Computed values

BaAg2ZnGe (Imm2)
functional: optB86b-vdW
remark: doubtful: it includes the strain energy of another functional's geometry
energy of formation: -0.27 eV/atom

CsCl-type MnRh
functional: SCAN+rVV10
energy of formation: -0.43 eV/atom

C$_{2}$CuRb (#131)
functional: GGA-PBEsol
energy of formation: 0.38 eV/atom

Cd$_{2}$Hg$_{2}$Mg$_{2}$S$_{4}$SeTe (#8), superlattice with 1/1 periodicity
functional: HSE
mean electron mass: 0.16 m_e

CrSCl, sheet, two layers, turned 180°, Cl over Cr
functional: TM
remark: doubtful
ionization energy: 6.58 eV

Nb2SiC (P63/mmc)
functional: r²SCAN
volume: 13.9 Å³/atom

rock-salt InAs (Fm-3m)
functional: MACE-MPA-0 (machine-learned potential)
bulk modulus: 63 GPa
experiment: bulk modulus = 40.6 GPa (6-coordinate, high-pressure phase)

Br$_{2}$Cl$_{2}$Li$_{2}$Mn (#65), superlattice with 1/1 periodicity
functional: r²SCAN
longitudinal speed of sound in a polycrystal: 3.673 km/s
transverse speed of sound in a polycrystal: 2.136 km/s
elastic Debye temperature: 252.1 K